[DFT-r2SCAN] ordered Mg₀.₂₅Zn₀.₇₅Se (No. 215), tungsten incorporated on the zinc sublattice (W(Zn)), ordered alloy (remark: the spin is unsure; this charge state isn't settled): local moment on the W atom (charge +2, in its PAW sphere) = 1.61 μB, local moment on the W atom (charge -1, in its PAW sphere) = 3.43 μB